We ran HSE on a neutral calcium monovacancy (V_Ca) in CaMg4Rh [Pmma] (relative to the pure elements, supercell of 48 atoms) (remark: doubtful: it includes the strain energy of another functional's geometry) and found that its ΔEf is 2.15 eV.

When IrGa2O6 [Pnnm] is calculated with MACE-MPA-0 (machine-learned potential), the bulk modulus B is 97 GPa.

We ran PET-OMAD-S+D3(BJ) (machine-learned potential) on Sr3In3SnGe2H3 [R3] and found that its G_VRH is 29.02 GPa, its aggregate Young's modulus Y (VRH) is 71.85 GPa, its ω_max(Γ) of the simulation cell is 1095 cm^-1, its formation energy referenced to the P3m1 phases of SrInGeH and SrInSnH is 2.441 meV atom⁻¹, its Hill-averaged Poisson ratio is 0.238 and its aggregate compressional wave velocity VP is 3.814 km s⁻¹.

We ran r²SCAN on HfFe2Ni3 [Imm2] and found that its density of states within about 0.4 eV of the Fermi energy is 0.746 states/eV per atom, its spin polarization near the Fermi level is -49.18 %, its G_VRH is 70.39 GPa, its aggregate Young's modulus Y (VRH) is 186.6 GPa, its highest spin moment of any atom is 2.711 μ_B and its formation energy referenced to the F-43m phases of HfFe5 and HfNi5 is 57.13 meV atom⁻¹.

When a sheet of Ti2MoS6 is calculated with WC (remark: doubtful: it includes the strain energy of another functional's geometry), the heat of formation is -1.05 eV/atom.

We ran HSE on a neutral gallium monovacancy (V_Ga) in Mo6PtGa [Pm-3] (relative to the pure elements, supercell of 32 atoms) (remark: doubtful: it includes the strain energy of another functional's geometry) and found that its ΔEf is 4.29 eV.

We ran GGA-PBEsol on the (010) Ta2Nb3Ru surface [Cmmm] (20.4 Å slab) and found that its WF is 4.50 eV.

We ran HSE on calcium orthovanadate (Ca3V2O8) [C2/m] (remark: doubtful) and found that its direction-averaged hole mass mh (harmonic mean) is 2.230 m_e.